Computed values

tetragonal In2 Mg1 Ti1 (space group P4/mmm) by r2SCAN+rVV10 -> formation energy -0.22 eV/atom
palmierite-type Sr3(PO4)2 by DFT (r2SCAN) -> calculated least direct gap 6.61 eV
monoclinic Ge2 O6 Ti1 (space group C2/c) by Boltzmann equation in r2SCAN -> share of the lattice thermal conductivity that is tunnelling between modes at 300 K by the Boltzmann equation in r2SCAN 13.75 %, ratio of the best direction's lattice thermal conductivity to the worst's at 300 K by the Boltzmann equation in r2SCAN 1.96, lattice thermal conductivity in its worst direction at 300 K by the Boltzmann equation in r2SCAN 2.48 W/(m K), mean width of the phonons, as a share of their frequency, at 300 K by the Boltzmann equation in r2SCAN 2.74 %, mean lattice thermal conductivity at 300 K by the Boltzmann equation in r2SCAN 3.36 W/(m K)
kochkarite (PbBi4Te7) (space group P-3m1) by HSE06+D3 -> net magnetic moment 0.00 μB/atom
Fe5Ir3 (space group R-3m), (10-11) surface by r2SCAN+rVV10 -> surface energy 2.50 J/m2
orthorhombic In3 Sr2 (space group Fdd2) by DFT (r2SCAN) -> spin polarisation of the current, negative for the minority spin 0.00 %, lowest plasma frequency of any direction 2.31 eV, highest plasma frequency of any direction 3.21 eV, resistivity times mean free path 32.8 10⁻¹⁶ Ω m², resistivity times mean free path, along the best axis 26.2 10⁻¹⁶ Ω m², resistivity times mean free path, along the worst axis 38.1 10⁻¹⁶ Ω m²
melilite-type K2CoV2O7 by r2SCAN+U (remark: the magnetic order is undecided) -> net magnetic moment 0.25 μB/atom
orthorhombic Ba1 O1 Te1 Zn1 (space group Cmcm) by hybrid DFT (HSE06) -> calculated least direct gap 2.54 eV